Simulation summary

When the etch step (*Si)2(*SiH)Si(OH) + HBr(g) → (*Si)2(*SiH)SiBr + H2O(g) (HBr replacing OH) on Si(100) 2×1 with each dimer OH-capped on one atom and H-capped on the other, the OH-capped atoms all on the same side of the row (1.18 nm² cell) is calculated with rev-vdW-DF2//r2SCAN+rVV10 (remark: r2SCAN+rVV10 missed its lab check on barriers; a higher saddle may lie on the way; the saddle covers only a later part of the step; the saddle covers only part of the step), the transition-state energy relative to the adsorbed products is 0.57 eV. We ran r2SCAN+rVV10 on the reaction AsH2* + H* → AsH* + H2(g) (elimination from an adsorbed fragment; the group's H leaves with the other site's H) at a threefold atom at the trench's edge and the dimer atom that it bears (Ga-AsH2 and As-H) on β2(2×4) GaAs (001) slab with an otherwise bare surface (2.55 nm² cell) (remark: not checked against measurements; the path's product lies well above the lowest) and found that its energy barrier of the reverse surface reaction, from adsorbed products is 0.17 eV. When the reaction N-SiH2Cl* + N2H4 → N-SiH2(NHNH2)* + HCl (co-reactant's ligand exchange; following N-H* + SiH2Cl2 → N-SiH2Cl* + HCl; the grafted Si is bonded to one NH of the surface) on β-Si$_{3}$N$_{4}$(0001) bearing 6.0 NH$_{2}$ groups and 6.0 NH groups per nm² (1.50 nm² cell) is calculated with ωB97M-V//r2SCAN+rVV10 with a CCSD(T) cluster correction (remark: r2SCAN+rVV10 missed its lab check on barriers; other bonds change too), the energy barrier of the reverse surface reaction, from adsorbed products is 0.59 eV and the energetic span of the reaction path, desorption included (largest rise from any state to a later one) is 0.88 eV. We ran HSE06 on a regular O atom near the interface of amorphous HfO2 on amorphous In3GaZn2O8 (0.7 Å into the amorphous In3GaZn2O8 from interface 2, total charge +1, reaction: O-H → H on another O, sought towards the channel's middle) (remark: one path at one site in one model; the end is hardly a minimum; not checked against measurements) and found that its energy of the transition state relative to the final state is 0.02 eV and its ΔE = E$_{final}$ − E$_{initial}$ is 0.24 eV. We ran RPBE//r2SCAN+rVV10 on the reaction O-H* + Si2Cl6 → O-Si(SiCl3)Cl2* + HCl (first ligand exchange; SiCl3 = trichlorosilyl) on hydroxylated α-Al$_{2}$O$_{3}$(0001) surface (15.3 bridging OH nm⁻²) (1.37 nm² cell) (remark: r2SCAN+rVV10 missed its lab check on barriers; other bonds change too) and found that its energy barrier of the reverse surface reaction, from adsorbed products is 0.63 eV. When an O vacancy in the near-interface region of amorphous Al$_{2}$O$_{3}$ on (001)-oriented bixbyite In$_{2}$O$_{3}$ (0.0 Å into the bixbyite In2O3 from interface 1, total charge +1, reaction: H in the O vacancy → the vacancy + H on a nearby anion) is calculated with HSE06 (remark: one path at one site in one model; the products have a lower arrangement; not checked against measurements), the energy of the transition state relative to the final state is 1.19 eV and the ΔE = E$_{final}$ − E$_{initial}$ is 0.75 eV. When the reaction H* + H* → H2(g) (recombinative desorption) at two neighbouring top atoms (C-H and C-H) on H-covered 4H-SiC(000-1) (0.98 nm² cell) is calculated with ωB97M-V//r2SCAN+rVV10 (remark: r2SCAN+rVV10 missed its lab check on barriers; a spin crossing wasn't calculated; its electronic state is in doubt), the energy barrier of the reverse surface reaction, from adsorbed products is 0.57 eV. When an As dangling bond (backed by one As, one Ga and one In) near the interface of Al2O3 on As-terminated In0.5Ga0.5As(001) (1.4 Å into the In0.5Ga0.5As from interface 2, the lower As-terminated (001) face of In0.5Ga0.5As against Al2O3, total charge 0, reaction: among the atoms of As• + HF, a step that breaks As-H and forms As-H) is calculated with LC-ωPBE (remark: one path at one site in one model; a more direct path may be much lower; the dangling bond's spin starts on another atom; more than one step, with one saddle converged; the products have a lower arrangement; not checked against measurements), the energy of the transition state relative to the final state is 2.88 eV. When a Si dangling bond (backed by three N) near the interface of Si3N4 on the polar faces of Al0.25Ga0.75N (5.1 Å into the amorphous Si3N4 from interface 2, the N face, (000-1), of Al0.25Ga0.75N against Si3N4, total charge 0, reaction: Si• + HF → Si-F + H) is calculated with r2SCAN+rVV10 (remark: one path at one site in one model; a higher saddle may be missing; more than one step, with one saddle converged; not checked against measurements), the energy of the transition state relative to the final state is 0.55 eV. When a near-interfacial In DB backed by one O and two As in the Al$_{2}$O$_{3}$/InAs(001) heterostructure (In-terminated substrate) (0.7 Å into the InAs from interface 2, the lower cation-terminated (001) face of InAs against Al2O3, total charge 0, reaction: In• + H2 → In-H + H) is calculated with HISS (remark: one path at one site in one model; the released atom ends up bonded, not free; not checked against measurements), the energy of the transition state relative to the final state is 0.09 eV. We ran HSE06-D3(BJ)//r2SCAN+rVV10 on the reaction SiH3* + H* → SiH2* + H2(g) (elimination from an adsorbed fragment; the group's H leaves with the other site's H) at the two atoms of one dimer (Ge-SiH3 and Ge-H) on Ge(001)-(2×1):H surface, apart from the reacting sites (2.56 nm² cell) (remark: not checked against measurements; a spin crossing wasn't calculated; the path's product lies well above the lowest) and found that its energy barrier of the reverse surface reaction, from adsorbed products is 0.11 eV. We ran r²SCAN on oxygen vacancy near the a-HfO$_{2}$/a-InGaZnO$_{4}$ interface (0.5 Å into the amorphous InGaZnO4 from interface 2, total charge +2, reaction: H in the O vacancy + H on a nearby anion → the vacancy + H2) (remark: one path at one site in one model; not checked against measurements) and found that its energy of the transition state relative to the final state is 0.24 eV. When the reaction InCH3(g) + H* → InH(CH3)* (insertion in a surface bond) at a surface Ga atom on H-terminated GaN(0001) (H on three top atoms in four, 1.05 nm² cell) is calculated with RPBE//r2SCAN+rVV10 (remark: not checked against measurements; other bonds change too), the ΔE‡_rev is 1.15 eV. We ran rev-vdW-DF2//r2SCAN+rVV10 on the reaction Sb (second layer) + Si (top layer) → Sb (top layer) + Si (second layer) (direct exchange between the top two layers; the two bonded atoms swap places directly, with no adatom or vacancy to help) on clean Si(001)-2×1, strained by +1.5% in its plane (2.44 nm² cell) (remark: not checked against measurements; a bare dimer is flat rather than buckled in some state; a structure isn't fully relaxed; its electronic state is in doubt; on this stretched face a flat dimer may be lower) and found that its E$_{a}$,rev (from an intermediate) is 1.76 eV. When an N dangling bond (backed by two Ga and one Al) near the interface of Al2O3 on Al0.25Ga0.75N(0001) (1.1 Å into the Al0.25Ga0.75N from interface 2, the N face, (000-1), of Al0.25Ga0.75N against Al2O3, total charge 0, reaction: N• + H2 → N-H + H) is calculated with LC-ωPBE (remark: one path at one site in one model; a doubtful saddle; no saddle lies above both ends; not checked against measurements), the energy of the transition state relative to the final state is 0.66 eV. When the reaction SiH2Cl* → SiH2* + Cl* (decomposition of an adsorbed fragment; the group's Cl moves to a surface Si atom that is three or more bonds from its site, and its Si atom bonds to a surface Si atom that is two bonds from its site) at the two atoms of one dimer (Si-SiH2Cl and Si-Cl) on Si(001)-2×1 surface with a single subsurface P atom beneath the reactive site, otherwise clean (2.36 nm² cell) is calculated with r2SCAN+rVV10 (remark: this method missed its lab check on barriers; a state with two lone dangling bonds may have a lower, spin-polarized form; its electronic state is in doubt), the ΔE‡_rev is 1.33 eV. When the reaction O-H* + SiMe2(NMe2)2 → O-SiMe2(NMe2)* + HNMe2 (first ligand exchange) on OH-terminated α-cristobalite SiO$_{2}$(101), 4.9 single SiOH/nm² (1.63 nm² cell) is calculated with RPBE//r2SCAN+rVV10 (remark: r2SCAN+rVV10 missed its lab check on barriers; a higher saddle may lie on the way; the by-product is still bonded), the energy barrier of the reverse surface reaction, from adsorbed products is -0.07 eV. When a Si dangling bond (backed by three C) near the interface of SiO2 on 4H-SiC(11-20) (0.8 Å into the 4H-SiC from interface 2, total charge +1, reaction: Si-H + H in a bond of the channel → bare Si + H2) is calculated with HISS (remark: one path at one site in one model; an end point may not be fully relaxed; a higher saddle may be missing; more than one step, with one saddle converged; the same calculation in HSE06 missed its lab check), the energy of the transition state relative to the final state is 1.21 eV. When oxygen atom at a regular site near the amorphous Al$_{2}$O$_{3}$/amorphous InGaZnO$_{4}$ interface (3.2 Å into the amorphous Al2O3 from interface 1, total charge +1, reaction: O-H → H on another O, sought towards the channel's middle) is calculated with r²SCAN (remark: one path at one site in one model; the products have a lower arrangement; not checked against measurements), the energy of the transition state relative to the final state is 0.72 eV and the ΔE = E$_{final}$ − E$_{initial}$ is 0.11 eV. We ran r2SCAN+rVV10 on the etch step *NiCl + *Cl → NiCl2(g) (the Ni is an adatom, and takes Cl from the terrace) on NiAl(110) with 1.1 Cl per nm² on its terrace (0.92 nm² cell) (remark: not checked against measurements; a structure isn't fully relaxed; the saddle may be that of another motion) and found that its transition-state energy relative to the adsorbed products is 0.19 eV. We ran r²SCAN on oxygen vacancy near the a-Al$_{2}$O$_{3}$/a-InGaZn$_{4}$O$_{7}$ interface (5.2 Å into the amorphous Al2O3 from interface 1, total charge +2, reaction: H in the O vacancy + H on a nearby anion → the vacancy + H2) (remark: one path at one site in one model; an end point may not be fully relaxed; may include a change elsewhere in the stack; more than one step, with one saddle converged; the products have a lower arrangement; not checked against measurements) and found that its energy of the transition state relative to the final state is 0.27 eV. We ran r2SCAN+rVV10 on the reaction Ge2H6(g) → GeH3* + GeH3* (dissociative adsorption; GeH3 goes to the Ge atom and GeH3 to the Si atom) at the two atoms of one dimer (bare Si and bare Ge) on otherwise H-covered Si0.75Ge0.25(001)-2×1, strained to the lattice of Si (−1.0%) (2.36 nm² cell) (remark: this method missed its lab check on barriers; one random arrangement of the alloy; other bonds change too; the product isn't quite the equation's) and found that its ΔE‡_rev is 1.27 eV. We ran HISS on a silicon dangling bond back-bonded to three nitrogen atoms near the interface of Si$_{3}$N$_{4}$ on polar GaN faces (5.1 Å into the amorphous Si3N4 from interface 2, the N face, (000-1), of GaN against Si3N4, total charge 0, reaction: Si• + HF → Si-F + H) (remark: one path at one site in one model; a higher saddle may be missing; more than one step, with one saddle converged; not checked against measurements) and found that its energy of the transition state relative to the final state is 0.77 eV. When the etch step *Sr + *OH + HCl(g) → *Sr-Cl + H2O(g) (HCl turning OH into H2O, with its Cl going to Sr; once the site has reacted with 1 HCl) on clean SrO-terminated (001) surface of tetragonal SrTiO$_{3}$ (1.21 nm² cell) is calculated with ωB97M-V//r2SCAN+rVV10 (remark: not checked against measurements; a barrierless path may exist; a higher saddle may lie on the way; the saddle covers only a later part of the step; the saddle covers only part of the step), the transition-state energy relative to the adsorbed products is 1.60 eV. We ran r²SCAN on oxygen vacancy near the a-HfO$_{2}$/a-InGa$_{3}$Zn$_{2}$O$_{8}$ interface (1.0 Å into the amorphous HfO2 from interface 1, total charge +1, reaction: H in the O vacancy → the vacancy + H on a nearby anion) (remark: one path at one site in one model; the products have a lower arrangement; not checked against measurements) and found that its energy of the transition state relative to the final state is 0.53 eV and its ΔE = E$_{final}$ − E$_{initial}$ is 1.97 eV. When a Si dangling bond (backed by three Si) near the interface of Si2N2O on Si(001) (1.0 Å into the Si from interface 2, total charge 0, reaction: Si• + H2 → Si-H + H) is calculated with r²SCAN (remark: one path at one site in one model; the released atom ends up bonded, not free; an end point may not be fully relaxed; the path dips below its end; the same calculation in HSE06 missed its lab check), the energy of the transition state relative to the final state is 0.87 eV and the ΔE = E$_{final}$ − E$_{initial}$ is -0.07 eV. We ran HSE06 on a Ge dangling bond with three Ge back-bonds in the near-interface region of Ge(001) covered by GeO$_{2}$ (1.5 Å into the Ge from interface 2, total charge +1, reaction: Ge-H + H in a bond of the channel → bare Ge + H2) (remark: one path at one site in one model; not checked against measurements) and found that its energy of the transition state relative to the final state is 0.72 eV. When oxygen vacancy near the a-HfO$_{2}$/a-In$_{2}$O$_{3}$ interface (0.7 Å into the amorphous HfO2 from interface 2, total charge 0, reaction: the O vacancy + H2 → 2 H on its cations) is calculated with r2SCAN+rVV10 (remark: one path at one site in one model; the H2 is bound to the site; more than one step, with one saddle converged; not checked against measurements), the energy of the transition state relative to the final state is 0.95 eV. We ran RPBE on an O dangling bond (backed by one Si) near the interface of SiO2 on Si(001) (3.8 Å into the amorphous SiO2 from interface 1, total charge 0, reaction: O-H + H′2 → O-H′ + HH′) (remark: one path at one site in one model; the same calculation in HSE06 missed its lab check) and found that its energy of the transition state relative to the final state is 2.79 eV. When an undercoordinated Ge atom (three bonds to Si, one dangling bond) near the boundary between SiO$_{2}$ and the (001) surface of relaxed Si$_{0.75}$Ge$_{0.25}$ (0.5 Å into the Si0.75Ge0.25 from interface 2, total charge 0, reaction: Ge• + H2 → Ge-H + H) is calculated with HSE06 (remark: one path at one site in one model; the end is hardly a minimum; this method missed its lab check), the energy of the transition state relative to the final state is 0.01 eV and the ΔE = E$_{final}$ − E$_{initial}$ is 1.40 eV. We ran r²SCAN on oxygen atom at a regular site near the amorphous SiO$_{2}$/amorphous InGaZnO$_{4}$ interface (4.3 Å into the amorphous InGaZnO4 from interface 2, total charge +1, reaction: O-H → H on another O, sought towards the channel's middle) (remark: one path at one site in one model; the products have a lower arrangement; not checked against measurements) and found that its energy of the transition state relative to the final state is 0.54 eV and its ΔE = E$_{final}$ − E$_{initial}$ is -0.15 eV. When an O vacancy near the interface of amorphous HfO$_{2}$ on one-layer WS$_{2}$ (3.2 Å into the amorphous HfO2 from interface 1, total charge +1, reaction: H in the O vacancy → the vacancy + H on a nearby anion) is calculated with HSE06+D3(BJ) (remark: one path at one site in one model; the products have a lower arrangement; not checked against measurements), the energy of the transition state relative to the final state is 0.47 eV and the ΔE = E$_{final}$ − E$_{initial}$ is 1.96 eV.